DFT results

With DFT-PBEsol, we obtain for a sheet of ScSbSe₃ (+1.6% equibiaxial in-plane strain) a harmonic average of the effective mass of holes over crystal directions of 0.377 m_0, an E(ε) − E(0) of 3.692 meV per atom and an avg. in-plane σ2D (tension > 0) of 1.474 N/m. With MACE-MPA-0 (machine-learned potential), we obtain for Gd₂NiAl₄Si₂ (I4/mmm) an elastic constant C44 of 52.45 GPa, a ν (Hill average) of 0.246, an isotropic aggregate VP of 5.640 km s⁻¹, a shear sound speed (polycrystalline) of 3.272 km s⁻¹ and a Debye temperature (elastic) of 409.7 K. Calculations on PbSrSc₄O₈ (P3̄1m) with LAK yield a formation enthalpy of -3.16 eV atom⁻¹. With DFT (LDA), we obtain for Lu₂O (P3̄m1) a density of electronic states g(E) within roughly 0.2 eV on either side of the Fermi level of 1.011 states/eV per atom and a ⟨vF⟩ of 3.041 10⁵ m/s. With DFT-PBEsol, we obtain for Zn₂Cd₂S₂SeTe (Ama2) (remark: doubtful: the gap is so narrow that the bands may be inverted) a harmonic average of the effective mass of holes over crystal directions of 0.181 m_0. With r2SCAN+D3(BJ), we obtain for GeClF3 (Cmc21) (at 3 GPa) (remark: doubtful) a harmonic average of the effective mass of holes over crystal directions of 3.035 m_0. With LDA (VWN), we obtain for PbCdTe₂ (P4̄m2) a calculated lowest direct band-gap energy E_dir of 0.989 eV. With CHGNet 0.3.0+D3(BJ) (machine-learned potential), we obtain for C₄H₈I₄Sn (P4̄2₁c) (under 4.5 GPa pressure) (remark: without LO-TO splitting) an ω_max(Γ) of 3084 cm^-1. With hybrid DFT (HSE06), we obtain for AlPbSb (P-3m1) a calculated band gap of 0.00 eV. With DFT-PBEsol, we obtain for CaAg₂PbSSe₃ (P1) (under 1 GPa pressure) a calculated band gap of 0.00 eV. With DFT-PBEsol, we obtain for Mn₃ZnC₂ (P6₃/mmc) (FM spin arrangement) a formation enthalpy of -0.06 eV atom⁻¹. Calculations on manganese distannide (I4/mcm) (uniaxial [001] strain of +2.4%, laterally clamped) with v2-sregTM yield a net spin moment of 0.75 μB per atom. Calculations on SnPb2STe2 (Imm2) with hybrid DFT (HSE06) yield a calculated band gap of 0.53 eV. Calculations on Bi₂Sb₂STe₅ (P2/m) ((001) biaxial strain, ε = +1.5%) with r2SCAN+D3(BJ) yield an E(ε) − E(0) of 3.272 meV per atom and an average in-plane stress (tensile positive) of 1.077 GPa. With WC, we obtain for GdScP2 (R-3m) a calculated band gap of 0.00 eV. Calculations on lead(II) iodide (Pnma) with GW (G0W0 from r2SCAN) yield a calculated lowest direct band-gap energy E_dir of 3.279 eV. In the lab, PbI2 (hexagonal, P-3m1) shows a band gap of 2.3 eV (300 K, direct).